Calculated properties

AsBO3Sr3 in P6_3/mmc, No. 194 / SOGGA / average electronic part of the relative permittivity: 5.155 / n_avg (long-wavelength limit, mean over directions): 2.271 / Δn (ne − no): -0.105
NbNi2 in Cmcm / r2SCAN+rVV10 / theoretical energy band gap: 0.00 eV
CaO (calcium oxide), (111) biaxial strain, ε = -1.6% / DFT-HSE06 / theoretical energy band gap: 5.22 eV; vs measured: unstrained CaO (Fm-3m): band gap = 7.0 eV
InAlSb2 in P2/m / DFT-PBEsol / lowest zone-center optical phonon frequency (negative if imaginary): 40.13 1/cm
Cu2HfY in P4/mmm, No. 123 / DFT-r2SCAN / theoretical energy band gap: 0.00 eV
C2Ge2Si3 in R3m, No. 160, under 2 GPa pressure / DFT-r2SCAN / average volume per atom: 14.7 Å³ per atom
Ag2In2Sb in P-3m1 / DFT-r2SCAN (remark: without LO-TO splitting) / top zone-centre optical mode: 122 1/cm
Ge2TaTi2Zr in P4mm, No. 99 / PET-OMat-S (machine-learned potential) / B0: 141 GPa
CoFe3Mn2 in P4/mmm, No. 123 / DFT-PBEsol (remark: doubtful) / near-Fermi-level density of states (DOS, window half-width ≈ 0.2 eV): 1.207 states/eV per atom / spin polarization near EF: -15.00 % / modulus of rigidity (Hill average): 147.9 GPa / E_VRH: 360.8 GPa / elastic constant C11: 490.8 GPa / elastic constant C12: 18.47 GPa
Ba3Nb2O9Sr in P-3m1, No. 164 / r2SCAN+D3(BJ) / average electronic part of the relative permittivity: 4.263 / n_avg (long-wavelength limit, mean over directions): 2.065 / Δn (ne − no): -0.075
Bi2CaHfO6 in R3, No. 146, (0001) biaxial strain, ε = -2.4% / BEEF-vdW / average volume per atom: 15.0 Å³ per atom
GeHf in Fm-3m, No. 225 / DFT-r2SCAN / enthalpy of formation: -0.69 eV atom⁻¹
Ba3CdPd3Si2Zn3 in Cm, No. 8 / vdW-DF-cx / average volume per atom: 24.1 Å³ per atom
Ga2Sc in P6/mmm, No. 191 / DFT-HSE06 / near-Fermi-level density of states (DOS, window half-width ≈ 0.2 eV): 0.324 states/eV per atom / avg. Fermi velocity vF: 7.045 10⁵ m/s
PbSSe3Zn3 in Pmm2, No. 25 / DFT (LDA) / average volume per atom: 23.9 Å³ per atom
H6HgRuSr in R3m, No. 160 / DFT-PBEsol (remark: without LO-TO splitting) / top zone-centre optical mode: 1852 1/cm